DFT results

SnPd₅ (space group R32, No. 155) by r2SCAN+SOC → density of electronic states g(E) within roughly 0.4 eV on either side of the Fermi level 0.672 states/eV per atom
hexagonal Nb₅Si₃, Rh-on-Nb substitution (8-fold site), 1 in 20 by HISS → density of electronic states g(E) within roughly 0.4 eV on either side of the Fermi level 0.491 states/eV per atom
NiRu₂W (space group P4/mmm, No. 123), neutral Ni-on-W antisite, 32-atom cell by r2SCAN+rVV10 → density of electronic states g(E) within roughly 0.4 eV on either side of the Fermi level 0.776 states/eV per atom
Ga₅AgCa₂ (space group P2₁/m, No. 11), neutral C in an interstitial position, 32-atom cell by MS-B86bl → density of electronic states g(E) within roughly 0.4 eV on either side of the Fermi level 0.304 states/eV per atom